Formula, Space group, Method, Remark, ω_max(Γ) [cm^-1]
Al2 As3 B1, "P3m1, No. 156", DFT (PBEsol), without LO-TO splitting, 628
C1 N1 Nb2 W2, "P4mm, No. 99", PET-MAD-S 1.6 (machine-learned potential), without LO-TO splitting, 639